Calculated properties

[optPBE-vdW] Al8PNAs2Bi2Sb2 (Pm, no. 6) (remark: doubtful: it includes the strain energy of another functional's geometry): ΔH_mix relative to Al4PAsBiSb (Pm) and Al4NAsBiSb (Pm) = 63.47 meV atom⁻¹